{"compound": "Na6Hf2O7", "space_group": "P-1", "method": "r²SCAN", "formation enthalpy [eV atom⁻¹]": -2.54}
{"compound": "Hf₆ON₂", "space_group": "P3̄1m", "method": "r²SCAN", "formation enthalpy [eV atom⁻¹]": -1.56}
{"compound": "La2CCl", "space_group": "R-3m", "method": "r²SCAN", "formation enthalpy [eV atom⁻¹]": -1.26}
{"compound": "BaCs₄I₅", "space_group": "I4/m", "method": "r²SCAN", "formation enthalpy [eV atom⁻¹]": -1.67}
{"compound": "Al₂MgO₄", "space_group": "P2₁/m", "method": "r²SCAN", "formation enthalpy [eV atom⁻¹]": -3.15, "lab value": "Al2MgO4 (Fd-3m): formation enthalpy -2299.9 kJ/mol (298 K)"}
{"compound": "Cu₃NaO₂", "space_group": "Ibam", "method": "HSE06", "formation enthalpy [eV atom⁻¹]": -0.74}
{"compound": "HgGeTe", "space_group": "P3m1", "method": "r2SCAN+rVV10", "formation enthalpy [eV atom⁻¹]": 0.02}
{"compound": "double perovskite TaLa₂NaO₆", "method": "HSE06", "formation enthalpy [eV atom⁻¹]": -3.19}
{"compound": "Hg₃SeS₂", "space_group": "Cc", "method": "r²SCAN", "formation enthalpy [eV atom⁻¹]": -0.22}
{"compound": "ZnCa₃", "space_group": "Cmcm", "method": "r²SCAN", "formation enthalpy [eV atom⁻¹]": -0.13}
{"compound": "Ga2SbSe4", "space_group": "P4/nnc", "method": "HSE06+D3", "formation enthalpy [eV atom⁻¹]": -0.56}
{"compound": "Al₃AgSr₂", "space_group": "Cm", "method": "r²SCAN", "formation enthalpy [eV atom⁻¹]": -0.28}
{"compound": "AlGeSe₃", "space_group": "R3̄", "method": "r2SCAN+D4", "formation enthalpy [eV atom⁻¹]": -0.63}
{"compound": "GaZn₂Ag₈", "space_group": "C2/m", "method": "r²SCAN", "formation enthalpy [eV atom⁻¹]": -0.01}
{"compound": "Sr(SH)I", "space_group": "Pnma", "method": "HSE06+D3", "formation enthalpy [eV atom⁻¹]": -1.40}
{"compound": "InZn₂PN₄", "space_group": "Pmn2₁", "method": "r2SCAN+rVV10", "formation enthalpy [eV atom⁻¹]": -0.51}
{"compound": "VMg₂BiO₆", "space_group": "Cmcm", "method": "r²SCAN", "formation enthalpy [eV atom⁻¹]": -2.48}
{"compound": "In₂CdCu₂Se₅", "space_group": "C222₁", "method": "r²SCAN", "formation enthalpy [eV atom⁻¹]": -0.59}
{"compound": "Zr₅As₂Te₄", "space_group": "R3̄m", "method": "r²SCAN", "formation enthalpy [eV atom⁻¹]": -1.15}
{"compound": "Zr₃Sc", "space_group": "Pm3̄m", "method": "PBEsol", "formation enthalpy [eV atom⁻¹]": 0.02}
{"compound": "infinite-layer NiNdO₂", "method": "r²SCAN", "formation enthalpy [eV atom⁻¹]": -2.38}
{"compound": "Sm(CO3)(OH)", "space_group": "P212121", "method": "r2SCAN+rVV10", "formation enthalpy [eV atom⁻¹]": -2.39}
{"compound": "Sn₃Ca₅H", "space_group": "I4/mcm", "method": "r²SCAN", "formation enthalpy [eV atom⁻¹]": -0.77}
{"compound": "Ag2MoO4", "space_group": "Fd-3m", "method": "HSE06", "formation enthalpy [eV atom⁻¹]": -1.18, "lab value": "formation enthalpy -840.6 kJ/mol (298.15 K)"}